Computed values

formula	symmetry	theory	remark	volume [Å³ per atom]
CsRbMgFeH₆	P3m1	GGA-PBEsol	-	15
Cu₂Si	P6̄2m	GGA-PBEsol	-	12
Mn₆SiGe	P4/mmm	GGA-PBEsol	doubtful	11
Cs₈Rb₂KNaAs₄	Imm2	PET-OMAD-S (machine-learned potential)	-	42
Ta₂NbC₃	Cmcm	r²SCAN	-	11
La2TiN2S2	I4/mmm	r²SCAN	-	18
PtAu₄Cu₅	P4/mmm	r²SCAN	-	14
TiTa₅NiPt	Pmm2	HSE12s	-	16